{"compound": "fcc Cu", "method": "LDA", "mass per unit volume [g cm⁻³]": 9.700, "mean NN distance [Å]": 2.487, "cell parameter a [Å]": 3.517, "⟨d⟩ from the Cu site to its 12 NNs [Å]": 2.487, "experimental value": "density 8.93 g/cm³ (wire), a = 3.61 Å (cubic)"}
{"compound": "cubic BaTiO3", "space_group": "Pm-3m, #221", "system": "(001) in-plane biaxial strain of -4.5%", "method": "GW (G0W0 from PBE)", "calculated energy band gap [eV]": 3.1, "experimental value": "unstrained BaTiO3 (Pm-3m): band gap 3.41 eV (thermal gap from high-temperature equilibrium conductivity (above 600 C), conductivity minimum vs PO2)"}
{"compound": "Ba2SnTiO6", "space_group": "Pmm2", "system": "on the lattice of Pb2SnTiO6", "method": "PBE", "εs": 27}
{"compound": "bct Sn", "space_group": "I4/mmm, #139", "method": "PBEsol", "elastic stiffness coefficient c44 [GPa]": 23.76}
{"compound": "LiCuBi", "space_group": "F-43m, #216", "method": "PET-OMat-S (machine-learned potential)", "E_f [eV per atom]": 0.0}
{"compound": "CsKY2Cd2N4", "space_group": "I-42m", "system": "+1.6% biaxial strain in the (001) plane, other dimensions held", "method": "r2SCAN+rVV10", "harmonic average of the effective mass of holes over crystal directions [m_e]": 1.828}
{"compound": "anatase TiO2", "space_group": "I41/amd, #141", "system": "(001) in-plane biaxial strain of -1.2%", "method": "GW (G0W0 from PBEsol)", "calculated direct band gap [eV]": 4.063, "experimental value": "unstrained TiO2 (anatase, I41/amd): smallest direct gap 3.5 eV"}
{"compound": "1T-HfSe2", "space_group": "P-3m1", "method": "LDA", "isotropic shear modulus μ (Hill approximation) [GPa]": 27.77, "VRH Young's modulus [GPa]": 66.30, "elastic stiffness coefficient c11 [GPa]": 122.8, "elastic stiffness coefficient c12 [GPa]": 23.54, "elastic stiffness coefficient c13 [GPa]": 7.72, "elastic stiffness coefficient c33 [GPa]": 44.54}
{"compound": "LaHo3N4", "space_group": "Pm-3m, #221", "method": "HSE06+D3(BJ)", "net spin moment [μ_B/atom]": 1.5}
{"compound": "MgZnO2", "space_group": "P3m1", "system": "+1% biaxial strain in the (0001) plane", "method": "PBE", "remark": "without LO-TO splitting", "highest phonon wavenumber at q = 0 (without LO–TO splitting) [cm-1]": 508}
{"compound": "SnCdO2", "space_group": "Aem2", "method": "rev-vdW-DF2", "average electron effective mass [m_e]": 1.41}
{"compound": "La2AlAs3", "space_group": "P-6m2, #187", "system": "at p = 1.5 GPa", "method": "PBEsol", "volume per atom [A^3/atom]": 25}